DFT results

According to HSEsol, Fe2CuTlSe4 in #144 has an atomic volume of 23.9 Å3/atom.
According to r²SCAN, SrSc2O2 in P21 (remark: the magnetic order is undecided) has a largest local moment of 0.09 Bohr magnetons, a magnetic polarization J of 0.01 T and an absolute spin polarisation at the Fermi level of 6 %.
At the r²SCAN level, Ni3CoWTa3B4 in #6 shows a volumetric mass density of 13.07 g/cm³, an energy relative to competing phases of 0 meV/atom, an atomization energy per atom of 6.87 eV per atom and a total DOS at the Fermi energy of 0.13 per eV per atom.
Experimentally, InSb (zincblende, F-43m) has a bulk modulus of 48.3 GPa. According to r2SCAN+rVV10, InSb-IV in Cmcm has a bulk modulus K of 43 GPa.
At the r²SCAN level, Heusler AlZrCu2 in #225 shows a bulk modulus K of 141 GPa.
At the HSE06 level, MgB2O4 in #21 shows a calculated band gap of 7.59 eV.
At the r²SCAN level, Mn8Si in #63 shows a total magnetic moment per atom of 0.34 μB/atom.
At the r²SCAN level, KCs5AsI3 in #11 shows a total magnetic moment per atom of 0.00 μB/atom.
At the r2SCAN+rVV10 level, InAuMgSe2 in #11 shows a volumetric mass density of 6.95 g/cm³, an energy relative to competing phases of 61 meV/atom, an atomization energy per atom of 3.53 eV per atom and a total DOS at the Fermi energy of 0.09 per eV per atom.
According to r2SCAN+rVV10, TiZn2Te4 in #58 (no spin) has an atomic volume of 27.7 Å3/atom.
According to r²SCAN, Zn2ScGe3 in #166 has a heat of formation of -0.30 eV per atom.
At the HSE06 level, BiCu2O6P in #62 shows a calculated band gap of 3.67 eV.
According to r²SCAN, ZrGa2O3 in #14 has a heat of formation of -2.42 eV per atom.
At the HSE06 level, RhFeO3 in #194 shows a calculated band gap of 2.18 eV.
At the r²SCAN level, a (100)-oriented Co2GeSi surface in #4 (no spin) shows a surface formation energy of 1.59 J/m².
Measurements on Mg3B7O13Cl (boracite, Pca21) find a density of 2.9 g/cm³ (specific gravity, rounded). According to r²SCAN, Mg3B7O13Cl in #219 has a volumetric mass density of 2.98 g/cm³, an energy relative to competing phases of 8 meV/atom and an atomization energy per atom of 6.33 eV per atom.
According to r²SCAN, HfGdLiO4 in #62 has an atomic volume of 12.9 Å3/atom.
At the r²SCAN level, a (221)-oriented CdTb2Ge2 surface in #127 shows a surface formation energy of 1.21 J/m².
At the r²SCAN level, a (30-31)-oriented kagome SnFe surface shows a surface formation energy of 1.11 J/m².
At the r2SCAN+U+rVV10 level, IrNiCl5 in #2 shows a largest local moment of 1.64 Bohr magnetons, a magnetic polarization J of 0.00 T and an energy of the lowest non-ferromagnetic order relative to the ferromagnetic state of -1 meV per magnetic atom.
According to r²SCAN, Ti5Ge in #12 (no spin) has a heat of formation of -0.27 eV per atom.
At the r2SCAN+rVV10 level, Sn2OS3 in #142 shows a total magnetic moment per atom of 0.00 μB/atom.
According to G0W0@HSE06 with spin-orbit coupling, NaSrCd2GeBi in P21/m has a signed inversion gap at the G0W0 level (negative when bands are inverted) of -0.27 eV, a G0W0 class margin of 0.27 eV and a persistent inversion energy in the single-shot GW approximation of -0.27 eV.
According to r²SCAN, InWTi2 in #123 has a heat of formation of -0.22 eV per atom.